DFT results

At the r2SCAN+rVV10 level, silicon zirconium boron oxynitride glass (Si0.67Zr0.24B0.09O1.521N0.29) (remark: a learned potential made the glass) shows a longitudinal sound velocity vl of 5.90 km s⁻¹ and a shear wave speed of 3.39 km s⁻¹.
According to r2SCAN+rVV10, amorphous Si64P20B9Al7 oxide (remark: a learned potential made the glass) has a longitudinal sound velocity vl of 5.64 km s⁻¹ and a shear wave speed of 3.36 km s⁻¹.
According to r2SCAN+rVV10, silicon boron aluminum lanthanum oxynitride glass (Si0.72B0.11Al0.1La0.07O0.969N0.594) (remark: a learned potential made the glass) has a longitudinal sound velocity vl of 7.10 km s⁻¹ and a shear wave speed of 4.04 km s⁻¹.
At the r2SCAN+rVV10 level, Nb0.87Si0.13Ox glass (remark: a learned potential made the glass; the cells have voids) shows a longitudinal sound velocity vl of 4.30 km s⁻¹ and a shear wave speed of 2.46 km s⁻¹.
At the r2SCAN+rVV10 level, Al0.44B0.31Ca0.17Si0.08O1.46 glass (remark: a learned potential made the glass) shows a longitudinal sound velocity vl of 6.28 km s⁻¹ and a shear wave speed of 3.38 km s⁻¹.
According to r2SCAN+rVV10, Nb0.63Ta0.37Ox glass (remark: a learned potential made the glass) has a longitudinal sound velocity vl of 3.92 km s⁻¹ and a shear wave speed of 2.18 km s⁻¹.
At the r2SCAN+rVV10 level, boron calcium aluminum oxynitride glass (B0.58Ca0.37Al0.05O0.604N0.474) (remark: a learned potential made the glass) shows a longitudinal sound velocity vl of 6.12 km s⁻¹ and a shear wave speed of 3.13 km s⁻¹.
At the r2SCAN+rVV10 level, Si0.58B0.32Al0.1O1.79 glass (remark: a learned potential made the glass) shows a longitudinal sound velocity vl of 5.20 km s⁻¹ and a shear wave speed of 3.07 km s⁻¹.
According to r2SCAN+rVV10, (Al2O3)0.212(TiO2)0.329(B2O3)0.158(SiO2)0.301 glass (remark: a learned potential made the glass) has a longitudinal sound velocity vl of 5.97 km s⁻¹ and a shear wave speed of 3.34 km s⁻¹.
According to r2SCAN+rVV10, B0.59Si0.41O1.71 glass (remark: a learned potential made the glass) has a longitudinal sound velocity vl of 4.39 km s⁻¹ and a shear wave speed of 2.50 km s⁻¹.
At the r2SCAN+rVV10 level, Al0.57B0.22Ge0.16Ti0.05O1.6 glass (remark: a learned potential made the glass) shows a longitudinal sound velocity vl of 6.70 km s⁻¹ and a shear wave speed of 3.75 km s⁻¹.
According to r2SCAN+rVV10, silicon aluminum boron strontium oxynitride glass (Si0.58Al0.15B0.14Sr0.13O0.69N0.69) (remark: a learned potential made the glass) has a longitudinal sound velocity vl of 7.06 km s⁻¹ and a shear wave speed of 4.00 km s⁻¹.
According to r2SCAN+rVV10, Si0.51B0.27Ca0.22O1.65 glass (remark: a learned potential made the glass) has a longitudinal sound velocity vl of 5.34 km s⁻¹ and a shear wave speed of 3.00 km s⁻¹.
According to r2SCAN+rVV10, amorphous B44Si39Ca17 oxide (remark: a learned potential made the glass) has a longitudinal sound velocity vl of 5.21 km s⁻¹ and a shear wave speed of 2.93 km s⁻¹.
According to r2SCAN+rVV10, silicon boron aluminum oxynitride glass (Si0.55B0.23Al0.22O0.71N0.71) (remark: a learned potential made the glass) has a longitudinal sound velocity vl of 8.19 km s⁻¹ and a shear wave speed of 4.76 km s⁻¹.
According to r2SCAN+rVV10, amorphous Si57Al23B12Ba8 oxynitride with 48% N (remark: a learned potential made the glass) has a longitudinal sound velocity vl of 7.10 km s⁻¹ and a shear wave speed of 4.02 km s⁻¹.